harmonic transition-state theory on RPBE//rev-vdW-DF2 run on surface reaction Al(CH₃)Cl_ads → AlCl_ads + CH₃_ads over Rh(111) finished: log10 of the rate constant of the forward reaction in s⁻¹ at 200 °C = 10.3, log10 of the rate constant of the forward reaction in s⁻¹ at 300 °C = 10.7, log10 of the rate constant of the forward reaction in s⁻¹ at 400 °C = 10.9, log10 of the reverse rate coefficient in s⁻¹ per surface site at 300 °C, for unit coverages of the reacting species = 11.3
harmonic transition-state theory on r2SCAN+rVV10//rev-vdW-DF2 run on dissociation of adsorbed H₂ into 2 adsorbed H atoms on Mo(110) at a H precoverage of 10.7 nm⁻², supercell area of 1.12 nm² (remark: the same calculation in rev-vdW-DF2 missed its lab check on clean surfaces' barriers; it may split as it lands) finished: log10 of the rate constant of the forward reaction in s⁻¹ at 200 °C = 13.0, log10 of the rate constant of the forward reaction in s⁻¹ at 300 °C = 13.1, log10 of the rate constant of the forward reaction in s⁻¹ at 400 °C = 13.1
harmonic transition-state theory on RPBE//rev-vdW-DF2 run on reaction CN* → C* + N* on Mo/N-terminated β-Mo2N(001) (remark: a lower path, on which other bonds change too, may exist) finished: log10 of the rate constant of the forward reaction in s⁻¹ at 200 °C = -6.7, log10 of the rate constant of the forward reaction in s⁻¹ at 300 °C = -3.2, log10 of the rate constant of the forward reaction in s⁻¹ at 400 °C = -0.8, log10 of the reverse rate coefficient in s⁻¹ per surface site at 300 °C, for unit coverages of the reacting species = -10.8
harmonic transition-state theory on rev-vdW-DF2 run on *NH₂N → *NHN + *H over Ru(10-15) (remark: this method missed its lab check on barriers) finished: log10 of the rate constant of the forward reaction in s⁻¹ at 200 °C = 7.5, log10 of the rate constant of the forward reaction in s⁻¹ at 300 °C = 8.5, log10 of the rate constant of the forward reaction in s⁻¹ at 400 °C = 9.2, log10 of the reverse rate coefficient in s⁻¹ per surface site at 300 °C, for unit coverages of the reacting species = -0.1